First-principles data

[r²SCAN] cubic LiPd2Sb (space group Fm-3m, No. 225): electronic DOS in a window of about ±0.2 eV centered on the Fermi energy = 0.384 states/eV per atom, Fermi velocity averaged over the Fermi surface = 8.526 10⁵ m/s, Voigt–Reuss–Hill shear modulus = 30.42 GPa, Hill-averaged Young's modulus = 83.78 GPa, single-crystal elastic constant C11 = 129.2 GPa, single-crystal elastic constant C12 = 105.5 GPa